| formula | space group | system | method | remark | substitutional energy [eV] |
|---|---|---|---|---|---|
| BaSi2 | No. 62 | Si-site Ga (GaSi) (site 3 of 3), 1/16 substitution | PBEsol | - | 0.50 |
| HfN2Ti | No. 47 | N-site S (SN) (next to 2 Hf and 4 Ti), +0.5% (100) biaxial strain ({110} of the parent cubic lattice), 1 out of 16 replaced | PBEsol | - | 2.21 |
| GeSi2 | No. 156 | Si-site Al (AlSi) (next to 4 Si), 1/16 substitution | r2SCAN | - | 0.87 |
| Ga4Sb3P | P-43m | Cd substituting for Ga, 1 in 16 | LDA | doubtful: it includes the strain energy of another functional's geometry | 0.72 |
| Ge2Pd2Sr | No. 139 | Sr-site La (LaSr), 1/5 substitution | r2SCAN | - | -0.68 |
| N3Ti2Zr | No. 164 | Zr-site Hf (HfZr), 1/4 substitution | revPBE | doubtful: it includes the strain energy of another functional's geometry | -0.01 |
| I2InP2V | No. 187 | I-site Cl (Cl_I), 1/8 substitution | LDA | - | -0.62 |
| LiPd2Sn | No. 225 | Pd-site Au (AuPd), 1/16 substitution | PBEsol | doubtful: it includes the strain energy of another functional's geometry | 0.66 |
| N6SnTi5 | No. 12 | Ti-site Pb (PbTi) (site 1 of 3), 1/10 substitution | PBE | - | 6.55 |
| Ge6NbTa2 | No. 21 | Ta-site W (WTa), 1/8 substitution | PBE | - | 1.06 |
| thenardite (Na2O4S) | No. 70 | O-site Cl (ClO), 1/16 substitution | r2SCAN | - | 3.03 |
| Ge4SiSn3 | No. 215 | Si-site Sb (SbSi), 1/4 substitution | PBEsol | - | 0.44 |
| rhombohedral KNbO3 | No. 160 | K-site Sr (SrK), 1/7 substitution | PBE | doubtful: it includes the strain energy of another functional's geometry | -2.15 |
| rock-salt NZr | No. 225 | N-site O (ON), 1/27 substitution | PBE | doubtful: it includes the strain energy of another functional's geometry | -1.07 |
| AsLi4P3Zn4 | No. 215 | Zn-site Al (AlZn), 1/8 substitution | BLYP+D3(BJ) | doubtful: it includes the strain energy of another functional's geometry | 0.73 |
| N2SiZn | No. 160 | N-site O (ON) (next to 1 Si), 1/14 substitution | LDA | doubtful: it includes the strain energy of another functional's geometry | -1.55 |
| Al5InN6 | No. 8 | Al-site Mg (MgAl) (site 5 of 5), 1/15 substitution | PBE+D3 | doubtful: it includes the strain energy of another functional's geometry | 2.90 |
| Mo2SSeTe2 | No. 156 | Mo-site In (InMo) (next to 3 S and 3 Te), 1/8 substitution | LDA | doubtful: it includes the strain energy of another functional's geometry | 3.34 |
| AlIn3O6 | No. 146 | In-site Cd (CdIn) (site 1 of 3), 1/12 substitution | r2SCAN | doubtful: it includes the strain energy of another functional's geometry | 3.20 |
| MoN3W2 | No. 155 | N-site C (CN), 1/12 substitution | r2SCAN | - | -0.41 |
| RuCoAl2 | Fm-3m | Cd substituting for Al, 1 in 16 | SevenNet-l3i5 (machine-learned potential) | - | 2.99 |
| Ge | - | substitutional Si impurity (SiGe), 1/54 substitution | PBE | doubtful | 0.10 |
| PSn | No. 164 | Sn-site Pb (PbSn), 1/18 substitution | r2SCAN | doubtful: it includes the strain energy of another functional's geometry | 0.04 |
| O4WZn | No. 13 | O-site P (PO) (2-fold site), 1/16 substitution | r2SCAN+rVV10 | doubtful: it includes the strain energy of another functional's geometry | 6.61 |
| Al4RhRu3 | No. 229 | Rh-site Pt (PtRh), 1/4 substitution | MACE-MPA-0 (machine-learned potential) | - | -0.32 |
| Mg16ScAl12 | I-43m | Ag substituting for Mg (16-fold site), 1 in 16 | PET-OMAD-S (machine-learned potential) | - | 0.08 |
| CuFeTi2O6 | R3 | Ga substituting for Ti (site 2 of 2), 1 in 8 | PBE | doubtful: it includes the strain energy of another functional's geometry | 4.80 |
| As2S3Y4 | No. 187 | Y-site La (LaY) (10-fold site), 1/12 substitution | PET-OMAD-S (machine-learned potential) | - | -0.03 |
| Mg4SeTe3 | No. 115 | Se-site As (AsSe), 1/4 substitution | r2SCAN | doubtful: it includes the strain energy of another functional's geometry | 2.70 |
| rock-salt ClLi | - | Cl-site Se (SeCl), 1/27 substitution | MACE-MPA-0+D3(BJ) (machine-learned potential) | - | 3.65 |
| rock-salt PbS | - | S-site P (PS), 1/16 substitution | PBEsol | - | 1.76 |
| SnSiC2 | R3m | Pb substituting for Si, 1 in 7 | vdW-DF-C09 | doubtful: it includes the strain energy of another functional's geometry | 2.79 |